Calculated properties

bilayer of WSSe (S-W-Se from the bottom) on WSSe (Se-W-S from the bottom) sliding from AbA BcB to AbA CaC stacking, under -2% biaxial strain, stacking listed bottom to top, anions in uppercase | r²SCAN+rVV10 (remark: not checked against measurements) | area-normalized sliding barrier: 1.606 meV/Å^2 | maximum interfacial shear stress between the sliding layers: 442 MPa | 2D elastic coefficient C11 for an individual layer: 168.5 N/m | 2D elastic coefficient C12 for an individual layer: 33.7 N/m